Computed values

When Pt2Ni3 (I4/mmm) is calculated with DFT (r2SCAN), the energy of formation is -0.09 eV per atom.
When K2TiBr4I2 (C2/m) is calculated with SevenNet-l3i5 (machine-learned potential), the volume is 36.9 Å³ per atom.
When Rh6SnPb (Cm) is calculated with DFT (r2SCAN), the calculated band gap is 0.00 eV.
We ran DFT-PBEsol on Ba2LaAcO4Br2 (Amm2) and found that its energy of formation is -2.99 eV per atom.
We ran hybrid DFT (HSE06) on TiMo (Pmmn) and found that its density of states within about 0.2 eV of the Fermi level is 0.664 states/eV per atom, its shear modulus (Hill average) is 80.47 GPa, its Young's modulus (Hill average) is 211.1 GPa, its Poisson's ratio (Hill average) is 0.312, its longitudinal speed of sound in a polycrystal is 6.267 km/s and its transverse speed of sound in a polycrystal is 3.278 km/s.
We ran PET-MAD-S 1.6 (machine-learned potential) on Li2CaAg2As2 (R-3m) (remark: without LO-TO splitting) and found that its top optical phonon is 361 cm⁻¹.
We ran DFT-PBEsol on ordered Ga0.4Al0.6P0.2As0.8 (Imm2) (at the lattice parameters of In2Al3PAs4) and found that its mean electron mass is 0.06 electron masses.
We ran MN15-L on Y2Se3 (P-3m1) (sheared by +2.25% between the [1-100] and [0001] axes) and found that its onset of strong absorption (10 per μm) is 2.619 eV, its reflectance at 589 nm is 27.43 %, its refractive index at 589 nm is 3.197, its extinction coefficient at 589 nm is 0.091, its refractive index at 193 nm is 1.987 and its extinction coefficient at 193 nm is 1.990.
When Hg2SiS4 (I-42m) is calculated with vdW-DF2, the bulk modulus is 39 GPa.
When Ag8Pd (P-3m1) is calculated with hybrid DFT (HSE06), the calculated band gap is 0.00 eV.
When Pb3Hg2S2Te3 (Cm) (+1.6% [010] uniaxial strain, lateral dimensions fixed) is calculated with DFT-PBEsol, the energy relative to the unstrained cell is 0.921 meV/atom and the uniaxial stress, positive in tension is 0.699 GPa.
We ran PET-OMat-S (machine-learned potential) on FeIn2S4 (I-4) and found that its shear modulus (Hill average) is 15.89 GPa, its Young's modulus (Hill average) is 41.01 GPa, its elastic constant C11 is 42.55 GPa, its elastic constant C12 is 28.12 GPa, its elastic constant C13 is 25.82 GPa and its elastic constant C33 is 49.27 GPa.
When LaInHgTe3 (Cmcm) is calculated with DFT-PBEsol, the hole mass (harmonic mean over directions) is 0.284 m_e.
When Y2SbTe (Fd-3m) is calculated with OFR2 (remark: doubtful: it includes the strain energy of another functional's geometry), the energy of formation is -1.42 eV per atom.
When SrCrF6 (Fm-3m) is calculated with DFT-PBEsol (remark: without LO-TO splitting), the top optical phonon is 636 cm⁻¹.
When Tl2PbBr4 (C2/m) is calculated with DFT-PBEsol, the calculated band gap is 1.78 eV.